We ran PET-OMat-S+D3(BJ) (machine-learned potential) on HfZrNi2Sn2 [R3m] and found that its elastic stiffness constant C44 is 87.46 GPa.